Computed values

According to r²SCAN+rVV10, Si:Hf₀.₂₅Zr₀.₇₅O₂ in the antipolar Pbca phase, 3.12 cation% Si (no applied stress, one SQS realization with cell contents Zr₂₄Hf₇SiO₆₄) has an average QTAIM atomic charge of Si of 3.27 e, an average QTAIM atomic charge of Zr of 2.69 e, an average QTAIM atomic charge of Hf of 2.73 e and an average QTAIM atomic charge of O of -1.36 e.
At the r²SCAN+rVV10 level, Si/Ce-codoped ZrO₂ in the antipolar Pbca phase, 6.25 cation% Si and 6.25 cation% Ce (no applied stress, one SQS realization with cell contents Zr₂₈Si₂Ce₂O₆₄) shows an average QTAIM atomic charge of Si of 3.27 e, an average QTAIM atomic charge of Zr of 2.69 e, an average QTAIM atomic charge of Ce of 2.41 e and an average QTAIM atomic charge of O of -1.35 e.